DFT results

Task: estimate the hybrid DFT (HSE06) result for a Na-for-Al substitution (NaAl) in sapphire (Al₂O₃) (spin-polarized, total moment 2 μB at charge state +2 and 3 μB at charge state +1, not the lowest-energy structure but a metastable one at charge state +1) (remark: the spin is unsure; a lower electronic state was found; such values missed their lab check).
Answer: relaxation energy (charge +2, from the geometry of charge +1) 1.06 eV, Huang Rhys factor (charge +2, from the geometry of charge +1) 12, effective phonon energy (charge +2, along the +2/+1 configuration coordinate) 81 meV, relaxation energy (charge +1, from the geometry of charge +2) 4.94 eV, Huang Rhys factor (charge +1, from the geometry of charge +2) 86 and effective phonon energy (charge +1, along the +2/+1 configuration coordinate) 55 meV

Task: estimate the DD-r2SCAN result for a N–N defect pair (NO–NO) in monoclinic HfO₂ (P2₁/c, No. 14) (3-fold Hf-coordinated O site (mean distance 2.08 Å) and 3-fold Hf-coordinated O site (mean distance 2.08 Å), total magnetic moment 0 μB for q = 0 and 1 μB for q = -1, metastable configuration for q = -1) (remark: it has rearranged away from the named sites; one charge is never the lowest (negative U); such values missed their lab check).
Answer: relaxation energy (charge 0, from the geometry of charge -1) 1.35 eV, Huang Rhys factor (charge 0, from the geometry of charge -1) 47, effective phonon energy (charge 0, along the 0/-1 configuration coordinate) 25 meV, relaxation energy (charge -1, from the geometry of charge 0) 1.15 eV, Huang Rhys factor (charge -1, from the geometry of charge 0) 39 and effective phonon energy (charge -1, along the 0/-1 configuration coordinate) 24 meV

Task: estimate the DFT (r2SCAN) result for a vacancy–C defect pair (VO–CSi) in alpha-quartz SiO₂ (total magnetic moment 1 μB for q = -1 and 0 μB for q = -2) (remark: it has rearranged away from the named sites; one charge would lose its carrier to a band; such values missed their lab check).
Answer: relaxation energy (charge -1, from the geometry of charge -2) 1.38 eV, Huang Rhys factor (charge -1, from the geometry of charge -2) 46, effective phonon energy (charge -1, along the -1/-2 configuration coordinate) 24 meV, relaxation energy (charge -2, from the geometry of charge -1) 1.20 eV, Huang Rhys factor (charge -2, from the geometry of charge -1) 36 and effective phonon energy (charge -2, along the -1/-2 configuration coordinate) 26 meV

Q: What does HISS give for a Mg–B defect pair (MgSi–BSi) in 4H-SiC (Si_k–Si_k site pair, M(q = -1) = 2 μ_B, M(q = -2) = 1 μ_B) (remark: the spin is unsure; such values missed their lab check)?
A: The relaxation energy (charge -1, from the geometry of charge -2) is 0.42 eV, the Huang Rhys factor (charge -1, from the geometry of charge -2) is 6.0, the effective phonon energy (charge -1, along the -1/-2 configuration coordinate) is 63 meV, the relaxation energy (charge -2, from the geometry of charge -1) is 0.48 eV, the Huang Rhys factor (charge -2, from the geometry of charge -1) is 6.4 and the effective phonon energy (charge -2, along the -1/-2 configuration coordinate) is 69 meV.

Q: What does DFT (r2SCAN) give for a Fe–In defect pair (Feᵢ–In_Si) in c-Si (total magnetic moment 4 μB for q = +1 and 3 μB for q = 0) (remark: one charge would lose its carrier to a band; from an extrapolated curve; such values missed their lab check)?
A: The relaxation energy (charge +1, from the geometry of charge 0) is 0.06 eV and the Huang Rhys factor (charge +1, from the geometry of charge 0) is 3.0.

Q: What does DFT (r2SCAN) give for a vacancy–C defect pair (VN–CN) in beta-Si₃N₄ (P6₃/m, No. 176) (3-fold Si-coordinated N site (mean distance 1.74 Å) and 3-fold Si-coordinated N site (mean distance 1.74 Å), total magnetic moment 1 μB for q = -1 and 0 μB for q = -2, metastable configuration for q = -1) (remark: the pair isn't bound at some charges; such values missed their lab check)?
A: The relaxation energy (charge -1, from the geometry of charge -2) is 0.90 eV, the Huang Rhys factor (charge -1, from the geometry of charge -2) is 17, the effective phonon energy (charge -1, along the -1/-2 configuration coordinate) is 45 meV, the relaxation energy (charge -2, from the geometry of charge -1) is 0.95 eV, the Huang Rhys factor (charge -2, from the geometry of charge -1) is 16 and the effective phonon energy (charge -2, along the -1/-2 configuration coordinate) is 51 meV.

Q: What does hybrid DFT (HSE06) give for Mn on Ti's site in anatase TiO2 (I41/amd) (net spin 4 μB at charge -1 and 5 μB at charge -2) (remark: such values missed their lab check)?
A: The relaxation energy (charge -1, from the geometry of charge -2) is 1.25 eV, the Huang Rhys factor (charge -1, from the geometry of charge -2) is 23, the effective phonon energy (charge -1, along the -1/-2 configuration coordinate) is 50 meV and the effective phonon energy (charge -2, along the -1/-2 configuration coordinate) is 36 meV.